r²SCAN run on orthorhombic MgFeIr (Imma, #74) finished: largest atomic moment = 3.06 μB, magnetisation = 0.00 T, size of the spin polarisation at Fermi level = 0.00 %, lead of parallel spins over the best other order = -106 meV per magnetic atom
r²SCAN run on cubic SrTiO₃ finished: theoretical least direct gap = 2.63 eV; vs measured: smallest direct gap = 3.74 eV (photoelectrolysis quantum efficiency)